Simulation summary

1. monoclinic HfO2, V_O–W_Hf complex, charge +1, spin 1/2, on the O site with 4 Hf at a mean 2.20 Å, about C1 symmetry, nucleus: Hf with 6 O at 2.04 to 2.20 Å, 3.4 Å from the atom with the most spin: HSE06 (remark: hardly checked against measurements for such a metal; the isotropic part lacks core polarization) Hf-177 isotropic HFCC -22.1 MHz, axial part (A∥ − A_iso)/2 of the ¹⁷⁷Hf hyperfine tensor -1.86 MHz